First-principles data

transition-state theory on rev-vdW-DF2//r²SCAN+rVV10 (no better than guessing on published processes) gives the initial uptake of trichloro(cyclopentadienyl)hafnium after the inhibitor acetylacetone (enol) (100 Pa; a layer with a one-molecule gap in each cell wherever it stays) on bare W(110) versus amorphous Si3N4 with 4.3 NH2 and 4.3 NH per nm² (precursor at 10 Pa) (remark: this method missed its lab check on sticking probabilities; first steps on ideal surfaces, not a film's selectivity; one patch of a glass that a learned potential made; the slab has a lower form; this approach missed its lab check on selectivity; uptake on W(110) may be too high) a log10 of the uptake rate on W(110) over that on Si3N4 (150 °C) of 2.1 and a log10 of the uptake rate on W(110) over that on Si3N4 (250 °C) of 3.0.